Calculated properties

DFT (r2SCAN) predicts that β-phase Ga₂O₃ (C2/m) doped on Ga sites to Bi/(Bi + Ga) = 1.67 at.% (6.3×10²⁰ Bi atoms/cm³) (periodically repeated neutral dopants, site with 6 O neighbors, r2SCAN lattice constants of the pristine host, no SOC) (remark: not checked against measurements; other states lie between the host-like edges) has a computed E_g(doped) − E_g(undoped), taken between host-like band edges of 0.183 eV.

DFT (LDA) predicts that a superlattice of alternating (001) layers of rock-salt MgO and BeO ((5,1) stacking, σ = 0, Pmc2₁, pseudocubic setting, a ≤ b) (remark: the same calculation in r2SCAN+rVV10 missed its lab check; functionals give different space groups) has a soft phonon frequency for polarization along a of 297 cm^-1 and a soft-mode share of the a-axis lattice permittivity of 0.10.